[optB88-vdW//rev-vdW-DF2] adsorbed N₂H₄ on Ir(211) (remark: the same calculation in rev-vdW-DF2 missed its lab check on binding energies): harmonic free energy of adsorption at 10 Pa (200 °C) = -0.72 eV, harmonic free energy of adsorption at 10 Pa (300 °C) = -0.46 eV, harmonic free energy of adsorption at 10 Pa (400 °C) = -0.21 eV
[HSE06 on r²SCAN geometries] low-density non-crystalline InGaZnO₄ (mass density 5.53 g/cm³), Zn atom (bonded to 5 O at 1.91 to 2.16 Å), melt-quench model no. 3, without defects (remark: such values missed their lab check; a learned potential made the glass): quadrupole coupling C_Q of ⁶⁷Zn = -9.7 MHz
[r²SCAN-D4//PBE0-D3(BJ)] the gas-phase reaction CF3CHCHC(CF3)O → CF2CCHC(CF3)O + HF (remark: not checked against measurements): reaction enthalpy at 298 K = 190.0 kJ/mol
[r2SCAN] F at the coincidence interface of Cu(111) with Ru(0001), one solute atom per 0.72 nm², matched at 13:12 surface cells, rotated by 16.1°, Ru strained by -2.7% and -2.7% (remark: not checked against measurements; an idealized interface, with no sites tried inside the Ru): segregation energy from a substitutional site in bulk Cu (negative if bound) (most stable site) = -0.54 eV
[HSE06] ZrO₂ (polar orthorhombic Pca2₁) doped with Sc on 6.25% of the cation sublattice and charge-balanced by vacancies on 1.56% of O sites, σ = 0, single SQS configuration, Zr₃₀Sc₂O₆₃ (remark: not checked against measurements): calculated band gap (counting any defect levels) = 5.0 eV
[HSE06 + transition-state theory with r²SCAN prefactors] interstitial H in amorphous In-Ga oxide (In:Ga = 1:5), 180-atom sample no. 4 (remark: a learned potential made the glass; the activation energy is too high, to judge by measurements): log10 of the defect's diffusivity in cm²/s (at 100 °C, Fermi level at the conduction band minimum, with trapping at charge -1) = -19.3, log10 of the defect's diffusivity in cm²/s (at 200 °C, Fermi level at the conduction band minimum, with trapping at charge -1) = -15.5, log10 of the defect's diffusivity in cm²/s (at 300 °C, Fermi level at the conduction band minimum, with trapping at charge -1) = -13.0, log10 of the defect's diffusivity in cm²/s (at 400 °C, Fermi level at the conduction band minimum, with trapping at charge -1) = -11.2
[optB88-vdW//rev-vdW-DF2] adsorbed SiHF on Si-terminated NbSi₂(101̄2) (remark: the same calculation in rev-vdW-DF2 missed its lab check; the surface itself rearranges): formation energy (against HF(g), SiH4(g) and H2(g)) = -1.94 eV
[optB88-vdW//rev-vdW-DF2] decomposition of surface-bound Al(CH₃)₂I to surface-bound Al(CH₃)I and CH₃ on aluminum-terminated Al₃Ta(110) (remark: the same calculation in rev-vdW-DF2 missed its lab check; no saddle was found on the path; the top lies below the separated reactants or products): energy of the proposed path's top above the adsorbed reactant = 0.01 eV, energy of the proposed path's top relative to the gas-phase reactant = -1.57 eV
[PBEsol ΔSCF on r²SCAN+rVV10 geometries] am-HfO₂ with a surface OH concentration of 6.7 per nm², N atom (bonded to 3 H, and to Hf of the surface) of intact adsorbed NH3, adsorbed at a surface density of 0.84 × 10¹⁴ per cm² (remark: its lab check passed, but had no case like this; one small patch, and a learned potential made the glass): core-level N 1s binding energy (from the vacuum level of the adsorbate-free surface, calibrated to one measured line) = 405.06 eV
[transition-state theory on r²SCAN+rVV10] W(110) (clean surface), trichloro(cyclopentadienyl)hafnium adsorbed on a full inhibitor layer of aniline (bound by aniline → C6H6N* + ½ H2; 2.0 per nm²), less one molecule per cell,, 1.48 nm² periodic slab, gas held at 10 Pa (remark: not checked against measurements; with estimated vibrations): log10 of the equilibrium fractional coverage by the intact molecule, ignoring reactions (250 °C) = 0.0
[RPBE] pseudomorphic Os/Pd(100) (remark: the same calculation in r2SCAN+rVV10 missed its lab check on wetting; the slab's magnetism may be an artefact): energy per atom to bury the first monolayer under the substrate's top layer = -1.05 eV
[DD-RSH-CAM] alpha-Si3N4 (space group P31c), interstitial Na (remark: the carriers may be the host's own; a lower state may be missing; a further charge may be stable; this method missed its lab check): only stable charge = 1 e